DFT results

Q: What does HSEsol give for monoclinic NaK3N4Br2 (space group Cm)?
A: The computed electronic band gap is 0.00 eV.

Q: What does HSE06 give for tetragonal Bi2LaO4I (space group P4/mmm)?
A: The computed electronic band gap is 1.98 eV.

Q: What does HISS+SOC give for triclinic W2O2I5Br3 (space group P1)?
A: The computed electronic band gap is 0.53 eV.

Q: What does LDA give for CsRb2KS2 (space group P-4m2)?
A: The computed electronic band gap is 1.71 eV.